Simulation summary

Compound & Space group & System & Functional & Remark & Result \\
\hline
hexagonal Os & P63/mmc & vacancy-assisted cobalt migration, substitutional on the Os site, paired with V_Os & DFT (r2SCAN) & not checked against measurements & Em in the (001) plane 2.84 eV; upper bound on the migration barrier for three-dimensional diffusion 2.88 eV; highest saddle-point energy for solute jumps, relative to the most stable solute–vacancy pair 1.59 eV; vacancy–solute binding energy, positive for attraction 0.13 eV \\
orthorhombic Si2Ti & Fddd & Ni_{i} diffusion, lattice constants ordered as a < b < c & optB86b-vdW on r2SCAN geometries & not checked against measurements & migration barrier in all three dimensions 1.79 eV; transition-state solution energy of Ni, highest saddle, vs. elemental bulk Ni 2.26 eV \\
HfSiO4 & I41/amd & B migration by the interstitial mechanism, path: the lowest for long-range travel along one line, charge +3 & DFT (PBEsol) & not checked against measurements & migration energy barrier 0.56 eV; pressure derivative of the migration barrier, dE_m/dP 1.6 Å³; strain derivative of the migration barrier for biaxial strain in the (001) plane (tensile positive) -49 meV/%; minimum strain derivative of the migration barrier over orientations, uniaxial stress along [100] (tensile strain positive) -32 meV/%; largest (most positive) strain coefficient of the migration energy among orientations, under uniaxial tension along [100] -15 meV/% \\
diffusion of the interstitial H in bulk diamond-cubic Si & - & charge +1 & DFT (PBEsol) & not checked against measurements; no finite-size charge correction & activation energy for migration 0.31 eV \\
diffusion of V_Ru along the Σ3 (111) symmetric tilt grain boundary with a [1-10] tilt axis in CsCl-type RuAl & - & - & RPBE & not checked against measurements & migration energy barrier in the [1-10] direction 1.89 eV; migration energy barrier in the [11-2] direction 1.89 eV; migration barrier along the easiest direction, referenced to bulk -0.07 eV; migration barrier in the easiest direction minus the bulk's, plus the segregation energy -0.71 eV \\
hexagonal NTa & P-6m2 & Si_{i} diffusion & optB86b-vdW on r2SCAN geometries & not checked against measurements & Em in the (001) plane 2.60 eV; upper bound on the migration barrier for three-dimensional diffusion 4.39 eV; transition-state solution energy of Si, highest saddle, vs. elemental bulk Si 11.23 eV; energy cost of the true interstitial over the most stable form, where it replaces a host atom on its site 1.39 eV; interstitial migration energy Em along a path that never takes a substitutional site 1.21 eV \\
Rh & Fm-3m & In migration by the vacancy mechanism, path: the lowest for long-range travel, on Rh's site, paired with a vacancy of Rh & DFT (PBEsol) & - & migration energy barrier 2.13 eV \\
hexagonal CMo & P-6m2 & Al_{i} diffusion & optB86b-vdW on r2SCAN geometries & not checked against measurements & Em in the (001) plane 1.83 eV; upper bound on the migration barrier for three-dimensional diffusion 4.68 eV; transition-state solution energy of Al, highest saddle, vs. elemental bulk Al 7.37 eV \\
Ti vacancy on Al/Ti-terminated L10 TiAl(101) & - & unreconstructed surface & RPBE & the same calculation in r2SCAN missed its lab check on pure metals' adatoms; uses lower magnetic states in which it wasn't relaxed & activation energy for migration along [010] 0.86 eV; Arrhenius activation energy for diffusion (formation + migration) in direction [010], stoichiometric material at 300 °C 1.73 eV \\
rock-salt CTi & Fm-3m & nitrogen–vacancy pair moving on the carbon sublattice, path: the lowest for long-range travel & RPBE & not checked against measurements & migration energy barrier 3.45 eV \\
orthorhombic NiSi & Pnma & vacancy-assisted iron migration, Ni sublattice, paired with V_Ni, lattice parameters b < a < c & PBEsol on r2SCAN geometries & not checked against measurements; an upper bound; activation energies built on it missed their lab check & diffusion barrier along [010] 2.73 eV; upper bound on the migration barrier for three-dimensional diffusion 3.19 eV; highest saddle-point energy for solute jumps, relative to the most stable solute–vacancy pair 2.73 eV \\
TiN & Fm-3m & Al migration by the interstitial mechanism & PBEsol on r2SCAN geometries & not checked against measurements & migration barrier in all three dimensions 1.89 eV; transition-state solution energy of Al, highest saddle, vs. elemental bulk Al 10.04 eV \\